{"formula": "wurtzite MgSe", "sg": "P63mc", "case": "P substituting for Se, 1 in 24", "xc": "r2SCAN+rVV10", "remark": "doubtful: it includes the strain energy of another functional's geometry", "substitution energy [eV]": 3.17}
{"formula": "orthorhombic Ca₂Ga₄SnZn₃", "sg": "C222", "xc": "r2SCAN meta-GGA", "unit-cell edge length a [Å]": 5.953, "lattice parameter b [Å]": 5.977, "c [Å]": 11.21}
{"formula": "BrLaO", "case": "(101)-cut slab, approximately 14 Å thick, with Y on the outermost La sites", "xc": "DFT (PBEsol)", "electron affinity χ [eV]": 1.46}
{"formula": "monoclinic P₆Pt₄Sr", "sg": "C2/c", "xc": "DSH", "theoretical largest energy gap near the Fermi level [eV]": 0.633, "theoretical energy separation between the highest filled and lowest empty states [eV]": 0.633}
{"formula": "hexagonal La₅OSn₃", "sg": "P6₃/mcm", "xc": "r2SCAN meta-GGA", "density of electronic states g(E) within roughly 0.4 eV on either side of the Fermi level [states/eV per atom]": 0.554}
{"formula": "rhombohedral O₆RuScSr₂", "sg": "R3̄", "case": "neutral O self-interstitial (Oᵢ), relative to the pure elements, supercell of 30 atoms", "xc": "HSE06 hybrid DFT", "remark": "not the ground state; doubtful: it includes the strain energy of another functional's geometry", "ΔEf [eV]": 1.56}
{"formula": "orthorhombic Ag₄AlZn₂", "sg": "Cmmm", "case": "In dopant on an Al site (InAl), 1 out of 4", "xc": "r2SCAN+SOC", "substitution energy [eV]": 0.25}
{"formula": "FeAlGe", "sg": "P4/nmm", "case": "(001) surface, 16.4 Å film", "xc": "HISS", "density of electronic states g(E) within roughly 0.2 eV on either side of the Fermi level [states/eV per atom]": 0.299}
{"formula": "NbPt2", "sg": "I4/mmm", "case": "(110) surface, 4.8 Å film", "xc": "r2SCAN+rVV10+SOC", "density of electronic states g(E) within roughly 0.2 eV on either side of the Fermi level [states/eV per atom]": 0.714}
{"formula": "orthorhombic NbPd₂", "sg": "Immm", "case": "(010) surface, 5.9-Å-thick slab", "xc": "TASK", "theoretical bandgap [eV]": 0.00}
{"formula": "Pt₅Ta", "case": "(110)-cut slab, film thickness ~14 Å, {311}-oriented with respect to the parent cubic axes, Pd in place of the outermost Pt", "xc": "HSE06 hybrid DFT", "theoretical bandgap [eV]": 0.00}
{"formula": "CaMgIn", "sg": "P-62m", "xc": "r2SCAN meta-GGA", "remark": "doubtful", "density of electronic states g(E) within roughly 0.2 eV on either side of the Fermi level [states/eV per atom]": 0.519}
{"formula": "trigonal Au₃InSc₂", "sg": "P3̄m1", "case": "(101̄0) surface, 4.1-Å-thick slab", "xc": "r2SCAN+SOC", "remark": "doubtful: it includes the strain energy of another functional's geometry", "surface energy [J/m2]": 1.22}
{"formula": "Sr2Au4AgGa3", "sg": "C222", "case": "neutral Ag-on-Au antisite (site 1 of 3), 30-atom cell", "xc": "MS-PBEl", "density of electronic states g(E) within roughly 0.4 eV on either side of the Fermi level [states/eV per atom]": 0.410}
{"formula": "tetragonal As₂Au₅Ba₂Sb", "sg": "P4̄m2", "xc": "MS0", "remark": "doubtful: it includes the strain energy of another functional's geometry", "energy of mixing ΔE_mix (reference states: Ba₂Au₅As₃ and Ba₂Au₅Sb₃, both in space group P4̄m2) [meV atom⁻¹]": 30.37}
{"formula": "RuCoNi2", "sg": "P-6m2", "xc": "DFT (PBEsol)", "elastic stiffness coefficient c13 [GPa]": 153.7, "elastic stiffness coefficient c33 [GPa]": 429.7, "elastic stiffness coefficient c44 [GPa]": 91.51, "maximum atom-resolved spin moment [μ_B]": 1.779, "isotropic Poisson ratio (VRH)": 0.318}
{"formula": "monoclinic Ag₈MgSn₂", "sg": "C2/m", "case": "(110) surface, 11.8-Å-thick slab", "xc": "r2SCAN meta-GGA", "density of electronic states g(E) within roughly 0.2 eV on either side of the Fermi level [states/eV per atom]": 0.328}
{"formula": "tetragonal CrTa₃", "sg": "P4/mmm", "case": "(110) surface, 8.9-Å-thick slab", "xc": "DFT (PBEsol)", "surface energy [J/m2]": 2.70}
{"formula": "orthorhombic Co₅IrSc₆", "sg": "Cmmm", "xc": "r2SCAN meta-GGA", "formation energy from the elements [eV per atom]": -0.47}
{"formula": "Ir3CuZn4", "sg": "I4/mmm", "case": "(100) surface, 10.5 Å film", "xc": "HSE06 hybrid DFT", "theoretical bandgap [eV]": 0.00}
{"formula": "K2W2O7", "sg": "P21/c", "case": "(010) surface, 20.6 Å film", "xc": "HSE06 hybrid DFT", "theoretical bandgap [eV]": 3.73}
{"formula": "orthorhombic OSeSr₂", "sg": "Cmcm", "xc": "GAM", "mean atomic volume [A^3/atom]": 26.8}
{"formula": "cubic CaF₆NiRb₂", "sg": "Fm3̄m", "case": "Cu dopant on a Ni site (CuNi), 1 out of 4", "xc": "r2SCAN+rVV10", "total spin moment ms of the cell [μ_B]": 7, "maximum atom-resolved spin moment [μ_B]": 1.763}
{"formula": "Ta2Al", "case": "(101) film, about 10 Å thick, with Ga for the outermost Al", "xc": "WC", "work function Φ [eV]": 4.18}